Relaxed structures from a DFT study of Sb substituting for Si at the coincidence interface of B20 CoSi(001) with N-terminated TiN(111)

They can include metastable forms and reference structures, such as a clean host or a free molecule. Learned potentials proposed many of the starting structures, and made any amorphous part.

A periodic cell (Co72N60SbSi71Ti45), relaxed in r2SCAN with the first 54 atoms held:
249
Lattice="8.7644 0 0 -4.3822 13.1466 0 0.7467 -0.1852 22.2947" pbc="T T T"
Ti 0.09 1.75 17.892
Ti 5.977 6.956 17.897
Ti 0.124 12.297 17.925
Ti 6.015 1.684 18.019
Ti 1.597 4.384 18.033
Ti 4.493 4.379 17.973
Ti 3.064 6.923 18.027
Ti 3.074 1.722 18.06
Ti 7.395 4.309 18.058
Ti 0.034 7.047 18.051
Ti 1.582 9.596 18.06
Ti 4.477 9.56 18.067
Ti -1.312 9.662 18.142
Ti -2.784 12.291 18.069
Ti 3.059 12.15 18.187
N 5.948 5.239 18.941
N 3.077 0.031 19.008
N 5.958 -0.015 18.958
N 1.532 2.603 18.969
N 4.574 2.638 19.04
N 7.462 2.602 19.043
N 3.011 5.203 19.038
N 0.084 5.272 19.012
N 8.906 0.105 19.114
N 4.559 7.703 19.064
N -1.406 7.953 19.092
N 0.186 10.664 19.104
N 1.567 7.877 19.211
N 3.033 10.432 19.178
N -2.846 10.471 19.238
Co 2.188 0.262 20.638
Si 5.327 7.133 20.629
Co -2.133 9.058 20.647
Co 2.132 9.245 20.639
Co 6.234 0.248 20.744
Si 5.294 2.733 20.652
Si 1.304 2.799 20.677
Si 0.887 11.247 20.675
Si -0.209 4.94 20.756
Co 2.172 4.979 20.778
Co 6.237 5.01 20.767
Si 1.281 7.085 20.806
Si -3.098 11.272 20.809
Si 8.546 0.301 20.894
Co 7.627 2.656 21.034
Co 3.392 11.308 21.538
Si 4.17 0.264 21.617
Si -0.113 9.065 21.648
Si 4.188 4.735 21.657
Co -0.956 6.961 21.7
Si 4.215 9.076 21.666
Co 3.294 2.582 21.787
Co 3.347 6.999 21.851
Co -1.056 11.274 21.852
Co 0.276 1.767 0.299
Co 4.824 1.874 0.503
Si 5.756 4.079 0.533
Si 1.228 4.103 0.634
Co 0.411 6.202 0.627
Co 4.814 10.545 0.622
Co 0.455 10.609 0.631
Si 1.316 12.819 0.606
Si -3.143 12.87 0.629
Co 4.821 6.246 0.669
Si 5.691 8.431 0.668
Si 1.282 8.493 0.713
Si 7.015 1.869 1.277
Si 2.676 1.845 1.479
Co -0.85 3.957 1.53
Co 3.583 3.999 1.539
Si -1.694 6.202 1.452
Si 2.661 10.67 1.464
Co 3.536 12.779 1.517
Si 2.684 6.237 1.551
Co -0.825 8.379 1.569
Co 3.562 8.411 1.591
Si -1.689 10.611 1.567
Co -0.827 12.781 1.55
Co 1.331 0.548 2.781
Co 5.733 0.554 2.759
Si 0.46 2.656 2.797
Si 4.885 2.665 2.799
Co 1.341 4.9 2.797
Co 5.746 4.897 2.776
Co 1.35 9.325 2.837
Co 5.73 9.303 2.836
Si 0.486 7.055 2.866
Si 4.883 7.053 2.864
Si 0.488 11.464 2.865
Si 4.856 11.453 2.851
Si 7.855 0.498 3.63
Si -0.887 4.857 3.648
Si 3.491 0.486 3.667
Co 2.61 2.708 3.681
Co 6.998 2.706 3.684
Si 3.501 4.856 3.656
Co -1.75 7.101 3.715
Co 2.622 7.11 3.726
Si -0.883 9.248 3.703
Si 3.484 9.27 3.696
Co -1.757 11.49 3.74
Co 2.625 11.5 3.719
Co 0.429 1.805 4.953
Co 4.825 1.797 4.966
Si 1.3 4.046 5.001
Si 5.689 4.03 5
Co 0.44 6.193 4.989
Co 4.821 6.183 4.974
Si 5.7 8.434 5.042
Co 0.435 10.589 5.007
Co 4.81 10.583 5.006
Si -3.09 12.808 5.018
Si 1.296 12.804 5.045
Si 1.306 8.439 5.056
Si 2.683 1.84 5.822
Si 7.052 1.845 5.836
Si -1.685 6.245 5.839
Si 2.684 6.242 5.843
Co -0.843 3.998 5.87
Co 3.547 3.975 5.857
Co -0.823 8.392 5.926
Co 3.544 8.391 5.9
Si -1.684 10.623 5.892
Si 2.667 10.636 5.891
Co -0.836 12.745 5.922
Co 3.533 12.755 5.889
Co 1.358 0.524 7.123
Si 0.508 2.695 7.129
Co 1.377 4.921 7.138
Co 5.769 4.888 7.116
Co 5.739 0.506 7.166
Si 4.873 2.64 7.208
Si 4.889 7.057 7.16
Co 1.353 9.319 7.17
Co 5.792 9.29 7.167
Si 4.872 11.441 7.21
Si 0.512 7.094 7.263
Si 0.463 11.402 7.343
Si 7.855 0.453 8.028
Co 2.644 2.714 8.048
Si 3.491 4.81 7.99
Si -0.865 4.875 8.047
Co -1.736 7.051 8.043
Si 3.476 0.487 8.07
Co 7.025 2.759 8.074
Co 2.625 7.087 8.085
Si 3.445 9.18 8.063
Si -0.804 9.207 8.179
Co -1.726 11.408 8.174
Co 2.57 11.472 8.278
Co 0.424 1.861 9.149
Co 4.807 6.106 9.165
Co 4.775 10.513 9.213
Si 5.678 4.037 9.347
Co 0.519 6.157 9.32
Si -3.133 12.853 9.322
Co 4.808 1.88 9.36
Si 1.356 4.053 9.37
Si 5.662 8.367 9.362
Co 0.317 10.355 10.007
Sb 1.228 12.773 10.011
Si 7.19 1.896 10.213
Si 2.751 6.021 10.226
Co 3.647 8.126 10.237
Co -1.074 8.087 10.266
Si 1.264 8.16 10.285
Si 2.82 10.287 10.347
Co -1.182 12.865 10.268
Co 3.72 12.857 10.328
Si 2.341 1.888 10.359
Co 3.611 3.848 10.419
Co -0.663 4.084 10.383
Si 6.773 5.981 10.398
Si -2.026 10.394 10.374
N 7.375 2.658 11.809
N 3.027 5.247 11.829
N 1.629 2.475 11.933
N 4.476 2.695 11.918
N 0.056 5.174 11.948
N 8.892 -0.045 12.018
N 6.016 5.423 11.969
N 1.537 7.849 12.031
N 4.467 7.929 11.992
N -2.741 10.491 11.99
N 0.165 10.526 12
N 5.938 -0.076 12.118
N 3.048 0.015 12.07
N -1.353 7.888 12.094
N 2.973 10.532 12.061
Ti 0.148 3.489 12.898
Ti 7.431 0.859 12.971
Ti 4.497 0.979 12.983
Ti 3.033 3.518 12.992
Ti 5.924 3.566 12.977
Ti 1.512 6.093 13.013
Ti 4.518 6.211 12.982
Ti 3.051 8.745 13.001
Ti 0.09 8.828 12.966
Ti 4.519 11.421 12.973
Ti -1.298 11.452 12.988
Ti 1.568 0.837 13.095
Ti -1.315 6.172 13.122
Ti 5.952 8.754 13.06
Ti 1.554 11.397 13.168
N 5.963 1.778 14.25
N 4.489 4.411 14.243
N 0.102 1.73 14.29
N 3.049 1.757 14.302
N 1.561 4.345 14.258
N 7.428 4.357 14.268
N 0.133 6.997 14.338
N 3.013 7.003 14.29
N 5.947 7.028 14.317
N -1.336 9.643 14.347
N 4.49 9.639 14.329
N -2.809 12.23 14.327
N 3.06 12.251 14.329
N 1.565 9.617 14.37
N 0.105 12.255 14.363
Ti 7.416 2.646 15.446
Ti 3.041 -0.006 15.519
Ti 5.981 0.026 15.51
Ti 1.578 2.618 15.493
Ti 4.507 2.631 15.491
Ti 0.114 5.212 15.543
Ti 3.039 5.253 15.473
Ti 5.949 5.272 15.485
Ti -1.329 7.9 15.537
Ti 1.571 7.879 15.541
Ti 4.471 7.873 15.537
Ti 8.866 -0.059 15.564
Ti -2.805 10.497 15.566
Ti 0.102 10.49 15.57
Ti 3.057 10.489 15.591
N 1.59 0.861 16.735
N 4.503 0.907 16.717
N 7.425 0.866 16.701
N 0.106 3.503 16.694
N 3.03 3.497 16.709
N 5.97 3.497 16.682
N -1.324 6.128 16.712
N 1.56 6.126 16.74
N 4.477 6.104 16.71
N 3.031 8.725 16.801
N 0.108 8.78 16.798
N 5.965 8.773 16.762
N -1.361 11.387 16.768
N 1.609 11.386 16.752
N 4.498 11.364 16.818

A periodic cell (Co72N60SbSi71Ti45), relaxed in r2SCAN with the first 54 atoms held:
249
Lattice="8.7644 0 0 -4.3822 13.1466 0 0.7467 -0.1852 22.2947" pbc="T T T"
Ti 0.09 1.75 17.892
Ti 5.977 6.956 17.897
Ti 0.124 12.297 17.925
Ti 6.015 1.684 18.019
Ti 1.597 4.384 18.033
Ti 4.493 4.379 17.973
Ti 3.064 6.923 18.027
Ti 3.074 1.722 18.06
Ti 7.395 4.309 18.058
Ti 0.034 7.047 18.051
Ti 1.582 9.596 18.06
Ti 4.477 9.56 18.067
Ti -1.312 9.662 18.142
Ti -2.784 12.291 18.069
Ti 3.059 12.15 18.187
N 5.948 5.239 18.941
N 3.077 0.031 19.008
N 5.958 -0.015 18.958
N 1.532 2.603 18.969
N 4.574 2.638 19.04
N 7.462 2.602 19.043
N 3.011 5.203 19.038
N 0.084 5.272 19.012
N 8.906 0.105 19.114
N 4.559 7.703 19.064
N -1.406 7.953 19.092
N 0.186 10.664 19.104
N 1.567 7.877 19.211
N 3.033 10.432 19.178
N -2.846 10.471 19.238
Co 2.188 0.262 20.638
Si 5.327 7.133 20.629
Co -2.133 9.058 20.647
Co 2.132 9.245 20.639
Co 6.234 0.248 20.744
Si 5.294 2.733 20.652
Si 1.304 2.799 20.677
Si 0.887 11.247 20.675
Si -0.209 4.94 20.756
Co 2.172 4.979 20.778
Co 6.237 5.01 20.767
Si 1.281 7.085 20.806
Si -3.098 11.272 20.809
Si 8.546 0.301 20.894
Co 7.627 2.656 21.034
Co 3.392 11.308 21.538
Si 4.17 0.264 21.617
Si -0.113 9.065 21.648
Si 4.188 4.735 21.657
Co -0.956 6.961 21.7
Si 4.215 9.076 21.666
Co 3.294 2.582 21.787
Co 3.347 6.999 21.851
Co -1.056 11.274 21.852
Co 0.274 1.768 0.299
Co 4.821 1.874 0.505
Si 5.753 4.079 0.534
Si 1.226 4.103 0.634
Co 0.409 6.203 0.629
Co 4.811 10.547 0.624
Co 0.452 10.61 0.633
Si 1.313 12.82 0.607
Si -3.144 12.871 0.631
Co 4.818 6.247 0.67
Si 5.689 8.432 0.669
Si 1.28 8.494 0.714
Si 7.013 1.87 1.278
Si 2.672 1.846 1.481
Co -0.853 3.957 1.532
Co 3.58 3.999 1.54
Si -1.697 6.203 1.452
Si 2.657 10.673 1.465
Co 3.532 12.782 1.518
Si 2.68 6.238 1.552
Co -0.829 8.382 1.57
Co 3.558 8.414 1.592
Si -1.692 10.614 1.568
Co -0.831 12.784 1.552
Co 1.326 0.55 2.786
Co 5.73 0.556 2.762
Si 0.455 2.657 2.803
Si 4.88 2.666 2.801
Co 1.336 4.901 2.799
Co 5.74 4.898 2.777
Co 1.343 9.329 2.838
Co 5.723 9.309 2.836
Si 0.48 7.057 2.866
Si 4.877 7.056 2.862
Si 0.483 11.468 2.869
Si 4.85 11.459 2.853
Si 7.85 0.501 3.636
Si -0.893 4.857 3.648
Si 3.487 0.489 3.67
Co 2.605 2.708 3.686
Co 6.993 2.706 3.687
Si 3.495 4.856 3.658
Co -1.757 7.105 3.715
Co 2.614 7.114 3.727
Si -0.89 9.255 3.704
Si 3.475 9.277 3.697
Co -1.763 11.5 3.742
Co 2.618 11.508 3.721
Co 0.425 1.803 4.964
Co 4.816 1.799 4.968
Si 1.295 4.042 5.003
Si 5.68 4.028 5
Co 0.432 6.192 4.988
Co 4.812 6.187 4.973
Si 5.687 8.442 5.034
Co 0.425 10.597 5.014
Co 4.794 10.598 5.007
Si -3.095 12.816 5.031
Si 1.296 8.446 5.058
Si 1.288 12.808 5.056
Si 2.68 1.838 5.834
Si 7.045 1.845 5.841
Si -1.698 6.244 5.833
Si 2.675 6.242 5.839
Co -0.852 3.991 5.867
Co 3.543 3.971 5.859
Co -0.835 8.403 5.925
Co 3.53 8.403 5.899
Si -1.691 10.642 5.89
Si 2.644 10.649 5.895
Co -0.836 12.752 5.933
Co 3.514 12.758 5.911
Si 0.503 2.688 7.14
Co 1.374 4.909 7.132
Co 5.753 4.885 7.115
Co 5.763 9.314 7.144
Co 1.37 0.525 7.151
Co 5.735 0.525 7.174
Si 4.859 2.631 7.233
Si 0.489 7.072 7.236
Si 4.876 7.061 7.152
Co 1.334 9.336 7.181
Si 4.873 11.476 7.199
Si 0.45 11.442 7.421
Si 3.484 4.806 7.988
Si -0.891 4.852 8.027
Co -1.752 7.057 8.03
Si 3.439 9.228 8.05
Si 7.815 0.44 8.077
Si 3.52 0.491 8.095
Co 2.657 2.697 8.072
Co 7.005 2.75 8.083
Co 2.621 7.099 8.072
Si -0.866 9.259 8.143
Co -1.741 11.461 8.178
Co 2.475 11.534 8.401
Co 0.399 1.857 9.16
Co 4.803 6.108 9.158
Co 4.782 10.558 9.19
Co 0.463 6.081 9.29
Si 5.633 8.4 9.315
Co 4.857 1.802 9.443
Si 1.35 4.034 9.375
Si 5.667 4.027 9.352
Si -3.127 12.88 9.386
Sb 1.231 8.33 10.022
Co 0.175 10.622 10.02
Si 7.123 1.845 10.21
Si 2.786 5.995 10.231
Co 3.689 8.149 10.244
Si 1.238 12.838 10.166
Co -1.186 8.113 10.261
Co -1.09 12.899 10.278
Si 2.333 1.878 10.357
Co 3.604 3.836 10.4
Co -0.682 4.05 10.388
Si 6.765 5.968 10.392
Si -2.076 10.427 10.385
Si 2.957 10.503 10.392
Co 3.661 12.856 10.351
N 7.376 2.647 11.789
N 3.034 5.24 11.836
N 1.633 2.47 11.93
N 4.486 2.696 11.879
N 0.055 5.174 11.944
N 1.583 13.028 11.948
N 8.904 -0.055 12.021
N 6.018 5.425 11.968
N 4.468 7.928 12.007
N -2.748 10.503 12.013
N 0.165 10.521 12.009
N 3.033 0.004 12.073
N -1.336 7.897 12.102
N 1.549 7.852 12.125
N 2.986 10.507 12.104
Ti 7.439 0.843 12.95
Ti 4.509 0.976 12.885
Ti 0.145 3.48 12.886
Ti 3.036 3.509 12.992
Ti 5.933 3.562 12.977
Ti 1.511 6.097 13.006
Ti 4.526 6.205 12.988
Ti 3.049 8.728 13.037
Ti 0.105 8.817 13.028
Ti 5.956 8.756 13.043
Ti -1.286 11.442 12.99
Ti 4.526 11.425 13.017
Ti 1.573 0.835 13.101
Ti -1.312 6.177 13.118
Ti 1.554 11.385 13.154
N 5.959 1.762 14.219
N 4.494 4.406 14.238
N 0.099 1.731 14.278
N 3.066 1.75 14.282
N 1.565 4.34 14.256
N 7.429 4.353 14.261
N 3.021 6.992 14.309
N 5.951 7.027 14.32
N 4.5 9.636 14.345
N -2.805 12.231 14.336
N 0.117 12.261 14.344
N 3.054 12.263 14.316
N 0.131 6.992 14.35
N -1.337 9.648 14.358
N 1.569 9.626 14.381
Ti 7.418 2.644 15.44
Ti 3.048 -0.002 15.509
Ti 5.982 0.038 15.487
Ti 1.579 2.612 15.489
Ti 4.51 2.624 15.474
Ti 0.114 5.207 15.537
Ti 3.045 5.246 15.473
Ti 5.95 5.263 15.485
Ti -1.332 7.899 15.544
Ti 4.479 7.875 15.547
Ti 8.864 -0.052 15.563
Ti 1.573 7.875 15.559
Ti -2.8 10.498 15.575
Ti 0.107 10.497 15.578
Ti 3.053 10.495 15.593
N 1.592 0.861 16.733
N 4.506 0.906 16.711
N 7.422 0.868 16.696
N 0.108 3.498 16.689
N 3.032 3.49 16.704
N 5.971 3.492 16.677
N -1.323 6.124 16.713
N 1.562 6.122 16.741
N 4.479 6.1 16.71
N 3.034 8.727 16.805
N 0.108 8.781 16.801
N 5.966 8.774 16.768
N -1.358 11.391 16.77
N 1.61 11.39 16.752
N 4.499 11.369 16.82

A periodic cell (Co72N60SbSi71Ti45), relaxed in r2SCAN with the first 54 atoms held:
249
Lattice="8.7644 0 0 -4.3822 13.1466 0 0.7467 -0.1852 22.2947" pbc="T T T"
Ti 0.09 1.75 17.892
Ti 5.977 6.956 17.897
Ti 0.124 12.297 17.925
Ti 6.015 1.684 18.019
Ti 1.597 4.384 18.033
Ti 4.493 4.379 17.973
Ti 3.064 6.923 18.027
Ti 3.074 1.722 18.06
Ti 7.395 4.309 18.058
Ti 0.034 7.047 18.051
Ti 1.582 9.596 18.06
Ti 4.477 9.56 18.067
Ti -1.312 9.662 18.142
Ti -2.784 12.291 18.069
Ti 3.059 12.15 18.187
N 5.948 5.239 18.941
N 3.077 0.031 19.008
N 5.958 -0.015 18.958
N 1.532 2.603 18.969
N 4.574 2.638 19.04
N 7.462 2.602 19.043
N 3.011 5.203 19.038
N 0.084 5.272 19.012
N 8.906 0.105 19.114
N 4.559 7.703 19.064
N -1.406 7.953 19.092
N 0.186 10.664 19.104
N 1.567 7.877 19.211
N 3.033 10.432 19.178
N -2.846 10.471 19.238
Co 2.188 0.262 20.638
Si 5.327 7.133 20.629
Co -2.133 9.058 20.647
Co 2.132 9.245 20.639
Co 6.234 0.248 20.744
Si 5.294 2.733 20.652
Si 1.304 2.799 20.677
Si 0.887 11.247 20.675
Si -0.209 4.94 20.756
Co 2.172 4.979 20.778
Co 6.237 5.01 20.767
Si 1.281 7.085 20.806
Si -3.098 11.272 20.809
Si 8.546 0.301 20.894
Co 7.627 2.656 21.034
Co 3.392 11.308 21.538
Si 4.17 0.264 21.617
Si -0.113 9.065 21.648
Si 4.188 4.735 21.657
Co -0.956 6.961 21.7
Si 4.215 9.076 21.666
Co 3.294 2.582 21.787
Co 3.347 6.999 21.851
Co -1.056 11.274 21.852
Co 0.276 1.769 0.298
Co 4.823 1.877 0.503
Si 5.756 4.082 0.533
Si 1.228 4.106 0.633
Co 0.411 6.205 0.627
Co 4.812 10.549 0.622
Co 0.453 10.613 0.631
Si 1.316 12.823 0.606
Si -3.142 12.874 0.63
Co 4.821 6.25 0.668
Si 5.692 8.436 0.667
Si 1.282 8.497 0.711
Si 7.015 1.875 1.276
Si 2.676 1.849 1.48
Co -0.849 3.962 1.53
Co 3.583 4.003 1.539
Si -1.694 6.208 1.451
Si 2.661 10.678 1.462
Co 3.535 12.787 1.517
Si 2.685 6.243 1.55
Co -0.826 8.387 1.568
Co 3.562 8.418 1.591
Si -1.689 10.619 1.568
Co -0.829 12.789 1.55
Co 1.329 0.555 2.784
Co 5.734 0.562 2.759
Si 0.459 2.661 2.8
Si 4.886 2.672 2.798
Co 1.341 4.907 2.794
Co 5.745 4.904 2.774
Co 1.349 9.337 2.832
Co 5.727 9.315 2.833
Si 0.486 7.064 2.862
Si 4.883 7.062 2.86
Si 0.488 11.476 2.864
Si 4.855 11.465 2.851
Si 7.855 0.508 3.635
Si -0.887 4.866 3.642
Si 3.491 0.495 3.668
Co 2.611 2.712 3.681
Co 6.999 2.712 3.684
Si 3.502 4.865 3.654
Co -1.751 7.116 3.711
Co 2.622 7.124 3.721
Si -0.884 9.266 3.699
Si 3.483 9.287 3.693
Co -1.76 11.508 3.74
Co 2.624 11.518 3.715
Co 0.432 1.809 4.963
Co 4.824 1.806 4.964
Si 1.302 4.05 4.991
Si 5.688 4.038 4.996
Co 0.441 6.206 4.981
Co 4.823 6.197 4.972
Si 1.308 8.462 5.047
Si 5.698 8.457 5.035
Co 0.43 10.611 5.004
Co 4.801 10.606 5.008
Si -3.091 12.82 5.035
Si 1.294 12.816 5.052
Si 2.682 1.842 5.83
Si 7.055 1.851 5.842
Co 3.546 3.979 5.847
Si -1.686 6.261 5.825
Si 2.683 6.261 5.831
Co -0.839 3.995 5.851
Co -0.818 8.427 5.915
Co 3.54 8.42 5.899
Si -1.683 10.652 5.893
Si 2.657 10.665 5.886
Co -0.834 12.761 5.929
Co 3.523 12.768 5.912
Si 0.511 2.689 7.143
Co 1.38 4.921 7.117
Co 5.769 4.892 7.111
Si 4.888 7.087 7.146
Co 5.774 9.333 7.149
Co 1.369 0.53 7.156
Co 5.743 0.527 7.171
Si 4.865 2.625 7.208
Si 0.524 7.124 7.236
Co 1.359 9.367 7.156
Si 4.86 11.476 7.222
Si 0.459 11.451 7.414
Si 3.472 4.827 7.955
Si -0.826 4.868 7.97
Co -1.724 7.122 7.987
Si 7.816 0.443 8.086
Si 3.51 0.473 8.097
Co 2.666 2.701 8.066
Co 7.019 2.773 8.098
Co 2.626 7.122 8.063
Si 3.427 9.227 8.072
Si -0.792 9.285 8.155
Co -1.747 11.453 8.173
Co 2.478 11.541 8.41
Co 4.763 6.122 9.13
Co 0.404 1.851 9.166
Co 4.749 10.573 9.225
Si 5.548 3.971 9.282
Co 0.55 6.16 9.279
Si 5.661 8.471 9.316
Co 4.835 1.777 9.419
Si 1.389 4.056 9.36
Si -3.138 12.867 9.396
Co 0.363 10.512 10.008
Si 7.114 1.852 10.215
Si 2.761 6.044 10.231
Co 3.658 8.157 10.228
Co -1.018 8.288 10.239
Si 1.239 12.826 10.157
Si 1.295 8.188 10.281
Co -1.084 12.852 10.277
Si 2.345 1.867 10.358
Co 3.583 3.846 10.416
Co -0.566 3.983 10.394
Sb 6.885 6.041 10.35
Si 2.773 10.338 10.354
Si -2.013 10.475 10.374
Co 3.646 12.863 10.38
N 7.369 2.648 11.797
N 3.015 5.249 11.833
N 1.635 2.462 11.933
N 4.477 2.696 11.905
N 1.59 13.027 11.937
N 8.91 -0.053 12.018
N 0.044 5.157 11.983
N 1.532 7.844 12.032
N 4.464 7.907 11.992
N -2.743 10.494 11.992
N 0.164 10.531 11.991
N 3.035 0.003 12.069
N 5.974 5.349 12.122
N -1.358 7.865 12.089
N 2.992 10.517 12.066
Ti 7.437 0.839 12.949
Ti 4.508 0.964 12.893
Ti 0.145 3.462 12.906
Ti 3.027 3.505 12.998
Ti 5.92 3.549 13.001
Ti 1.499 6.085 13.014
Ti 4.492 6.195 13.028
Ti 3.05 8.737 13
Ti 5.946 8.742 13.049
Ti 0.08 8.816 12.954
Ti -1.293 11.442 12.991
Ti 4.527 11.407 12.989
Ti 1.573 0.827 13.102
Ti 1.557 11.376 13.142
Ti -1.329 6.143 13.208
N 5.958 1.746 14.235
N 0.099 1.721 14.283
N 3.064 1.743 14.287
N 1.56 4.338 14.264
N 7.43 4.337 14.296
N 4.478 4.392 14.269
N 0.132 6.998 14.349
N 3.004 7 14.305
N 5.94 7.033 14.341
N -1.336 9.64 14.342
N 4.492 9.634 14.328
N -2.805 12.225 14.33
N 0.119 12.257 14.337
N 3.055 12.253 14.308
N 1.565 9.616 14.358
Ti 7.418 2.636 15.449
Ti 3.05 -0.009 15.509
Ti 5.982 0.021 15.489
Ti 1.578 2.607 15.491
Ti 4.506 2.612 15.484
Ti 3.034 5.245 15.482
Ti 5.943 5.26 15.511
Ti -1.33 7.907 15.544
Ti 1.566 7.882 15.54
Ti 4.474 7.876 15.544
Ti 8.864 -0.058 15.56
Ti 0.12 5.204 15.559
Ti -2.801 10.499 15.566
Ti 0.107 10.493 15.562
Ti 3.055 10.495 15.583
N 1.592 0.856 16.733
N 4.505 0.9 16.713
N 7.423 0.859 16.698
N 0.108 3.494 16.696
N 3.03 3.488 16.707
N 5.968 3.485 16.686
N -1.323 6.125 16.719
N 1.56 6.126 16.745
N 4.472 6.103 16.717
N 1.609 11.382 16.748
N 3.03 8.729 16.801
N 0.108 8.784 16.799
N 5.964 8.776 16.765
N -1.358 11.387 16.765
N 4.499 11.364 16.817
